DFT results

[r2SCAN+rVV10] PbLa₃O (space group Pm3̄m, No. 221): net magnetic moment μ = 0.0 μ_B/atom
[r2SCAN+rVV10] tetragonal silver gallium sulfide(2 1 1) slab: γ_surf = 0.7 J/m^2
[a search for surface states (r2SCAN)] PtGeTe (space group P2₁3, No. 198) (remark: a narrow gap among heavy atoms, without spin-orbit coupling): semilocal-DFT surface bandgap = 0.00 eV
[LDA] ZnTi₄Ge₇(1 1 4) slab (space group I4̄m2, No. 119): γ_surf = 1.6 J/m^2
[r2SCAN+rVV10] CdBaCl₄ (space group P4/nbm, No. 125): formation enthalpy = -2.2 eV atom⁻¹
[r2SCAN] NiCaSiN (space group P4/nmm, No. 129): volume per atom = 14 Å^3/atom
[HSE06+D3] BeHgTe₂ (space group I4̄2d, No. 122): computed bandgap energy = 1.9 eV
[PBEsol] Ti₃C₂As(202̄1) slab (space group P6₃/mmc, No. 194): γ_surf = 2.0 J/m^2
[r2SCAN+rVV10] BiScS3 (space group P21/m) (remark: with spin-orbit coupling): formation energy with respect to competing phases = 53 meV/atom
[r2SCAN] IrCo₃ (space group Pm3̄m, No. 221), dilute solid solution of hafnium: solution energy of Hf = -1.23 eV, solution enthalpy ΔH_sol of Hf at the solid solubility limit = 2.16 eV, relaxation volume of the Hf solute = 8.1 Å^3
[r2SCAN] Ti2Ge (space group I4/mcm): ρ = 5.77 g/cc, formation energy with respect to competing phases = 60 meV/atom, cohesive energy (E_coh) = 5.03 eV atom⁻¹, DOS at the Fermi level = 0.43 per eV per atom
[r2SCAN] ZnCu₃Li₂(101̄1) slab (space group R3̄m, No. 166): E_vac − EF = 3.4 eV
[r2SCAN] Sc₄Sr₃O₉ (space group R3, No. 146): ρ = 4.45 g/cc, formation energy with respect to competing phases = 39 meV/atom, cohesive energy (E_coh) = 6.45 eV atom⁻¹
[HSE06] Ta₇InO₁₉ (space group P6̄c2, No. 188): net magnetic moment μ = 0.0 μ_B/atom
[r2SCAN] V₁₅FeSi₈O₅₆ (space group R3, No. 146): ρ = 3.00 g/cc, formation energy with respect to competing phases = 87 meV/atom, cohesive energy (E_coh) = 5.89 eV atom⁻¹
[r2SCAN+rVV10] HgAg₅ (space group Cmmm, No. 65): shear elastic modulus = 28 GPa, Young's modulus of elasticity = 77 GPa